Computed values

magnesium nitride (Mg₃N₂) (#115) by r²SCAN -> volumetric mass density 2.55 g/cc, energy of cohesion 3.55 eV per atom; vs experimental value: Mg3N2 (Ia-3): cohesive energy = 439.58 kcal/mol (0 K); Mg3N2 (Mn2O3 type, Ia-3): density = 2.712 g/cm³
Na2CoO3 (Cm) by r²SCAN -> volumetric mass density 4.22 g/cc, E_hull (compound itself excluded from the hull) 29 meV/atom, energy of cohesion 4.01 eV per atom, N(EF) 0.09 per eV per atom
KNa₂Bi (#225) by PBE -> volumetric mass density 3.86 g/cc, E_hull (compound itself excluded from the hull) 0 meV/atom, energy of cohesion 1.79 eV per atom, N(EF) 0.00 per eV per atom
CaMn₂PN₄ (#121) by r²SCAN -> volumetric mass density 4.41 g/cc, E_hull (compound itself excluded from the hull) 19 meV/atom, energy of cohesion 4.77 eV per atom, N(EF) 0.15 per eV per atom
CaZn2P2 (P-3m1) by r²SCAN+rVV10 -> volumetric mass density 4.11 g/cc, E_hull (compound itself excluded from the hull) -105 meV/atom, energy of cohesion 3.38 eV per atom
B2 YIr by r²SCAN -> volumetric mass density 11.70 g/cc, E_hull (compound itself excluded from the hull) -14 meV/atom, energy of cohesion 6.48 eV per atom, N(EF) 0.25 per eV per atom
Bi₂TaO₄F₃ (#8) by r²SCAN+D4 -> volumetric mass density 9.30 g/cc, E_hull (compound itself excluded from the hull) 77 meV/atom
LuIr3Ge2 (P6/mmm) by PBE -> volumetric mass density 14.42 g/cc, E_hull (compound itself excluded from the hull) 119 meV/atom, energy of cohesion 6.13 eV per atom, N(EF) 0.26 per eV per atom
FeHfF₆ (#71) by r²SCAN+U -> volumetric mass density 4.30 g/cc, E_hull (compound itself excluded from the hull) 17 meV/atom
RbCoO₂ (#122) by r²SCAN+U -> volumetric mass density 4.56 g/cc; vs experimental value: RbCoO2 (orthorhombic, Pbca): density = 4.46 g/cm³ (powder, directly measured, not X-ray density)
LiBeBN2 (I-4m2) by r²SCAN -> volumetric mass density 1.93 g/cc, energy of cohesion 5.18 eV per atom
La₂NiBeI (#187) by r²SCAN+rVV10 -> volumetric mass density 6.17 g/cc, E_hull (compound itself excluded from the hull) -17 meV/atom, energy of cohesion 4.46 eV per atom, N(EF) 0.52 per eV per atom
germanium difluoride (GeF₂) (#19) by r²SCAN -> volumetric mass density 3.75 g/cc, E_hull (compound itself excluded from the hull) 12 meV/atom, energy of cohesion 4.05 eV per atom; vs experimental value: density = 3.64 g/cm³ (orthorhombic, 298 K), cohesive energy = 4.19 eV per atom (heats of formation)
ThVO₄F (#64) by r²SCAN -> volumetric mass density 5.33 g/cc, E_hull (compound itself excluded from the hull) -30 meV/atom, energy of cohesion 6.71 eV per atom
AgAuP₃ (#12) by r²SCAN -> volumetric mass density 6.76 g/cc, E_hull (compound itself excluded from the hull) 0 meV/atom, energy of cohesion 3.40 eV per atom
SrGe4N6 (Cm) by r²SCAN -> volumetric mass density 5.11 g/cc, E_hull (compound itself excluded from the hull) 19 meV/atom, energy of cohesion 4.54 eV per atom
potassium chromate(VI) (K₂CrO₄) (#227) by r²SCAN+U -> volumetric mass density 2.85 g/cc, E_hull (compound itself excluded from the hull) 110 meV/atom; vs experimental value: K2CrO4 (Pnma): density = 2.732 g/cm³
CsCd₄P₃ (#123) by r²SCAN -> volumetric mass density 5.32 g/cc, energy of cohesion 2.19 eV per atom
Na₂PdH₂ (#139) by r²SCANh -> volumetric mass density 3.65 g/cc
Ba₂CoMoO₆ (#139) by r²SCAN -> volumetric mass density 6.61 g/cc, E_hull (compound itself excluded from the hull) 7 meV/atom, energy of cohesion 5.65 eV per atom
RbTlAu₂I₄ (#97) by r²SCAN+rVV10 -> volumetric mass density 6.51 g/cc, E_hull (compound itself excluded from the hull) 54 meV/atom, energy of cohesion 2.68 eV per atom
simple hexagonal silicon (#191) by PBE -> volumetric mass density 3.09 g/cc, E_hull (compound itself excluded from the hull) 305 meV/atom, energy of cohesion 4.25 eV per atom, N(EF) 0.38 per eV per atom; vs experimental value: Si (diamond structure, Fd-3m): cohesive energy = 4.63 eV per atom; Si (phase not stated): density = 2.33 g/cm³ (p+ diffused layer)
NaLiS (#129) by r²SCAN -> volumetric mass density 1.97 g/cc, E_hull (compound itself excluded from the hull) -10 meV/atom, energy of cohesion 3.27 eV per atom
Cs2AgAsBr6 (P4mm) by r²SCAN+rVV10 -> volumetric mass density 4.73 g/cc, E_hull (compound itself excluded from the hull) 15 meV/atom, energy of cohesion 2.82 eV per atom